{"compound": "an N dangling bond (backed by three Ga) near the interface of SiO2 on the polar faces of GaN", "system": "0.8 Å into the GaN from interface 2, the N face, (000-1), of GaN against SiO2, total charge 0, reaction: N• + H2 → N-H + H", "method": "r2SCAN+rVV10", "remark": "one path at one site in one model; a higher saddle may be missing; not checked against measurements", "transition-state energy relative to the isolated neutral dangling bond and gas-phase H2 [eV]": 0.49}
{"compound": "an As dangling bond (backed by two Ga) near the interface of Al2O3 on As-terminated GaAs(001)", "system": "0.7 Å into the GaAs from interface 1, the upper As-terminated (001) face of GaAs against Al2O3, total charge 0, reaction: As• + H2 → As-H + H", "method": "HISS", "remark": "one path at one site in one model; a route with other bond changes is lower; the released atom ends up bonded, not free; not checked against measurements", "transition-state energy relative to the isolated neutral dangling bond and gas-phase H2 [eV]": 0.75}
{"compound": "unsaturated As bond with As, Ga and In back-bonds, one each, near the interface of Al2O3 on As-terminated In0.5Ga0.5As(001)", "system": "1.4 Å into the In0.5Ga0.5As from interface 2, the lower As-terminated (001) face of In0.5Ga0.5As against Al2O3, total charge 0, reaction: As• + H2 → As-H + H", "method": "RPBE", "remark": "one path at one site in one model; a route with other bond changes is lower; the released atom ends up bonded, not free; a doubtful saddle; no saddle lies above both ends; not checked against measurements", "transition-state energy relative to the isolated neutral dangling bond and gas-phase H2 [eV]": 1.03}
{"compound": "an N dangling bond (backed by three Ga) near the interface of SiO2 on the polar faces of Al0.25Ga0.75N", "system": "0.9 Å into the Al0.25Ga0.75N from interface 2, the N face, (000-1), of Al0.25Ga0.75N against SiO2, total charge 0, reaction: N• + H2 → N-H + H", "method": "HSE06", "remark": "one path at one site in one model; a route with other bond changes is lower; a higher saddle may be missing; not checked against measurements", "transition-state energy relative to the isolated neutral dangling bond and gas-phase H2 [eV]": 1.11}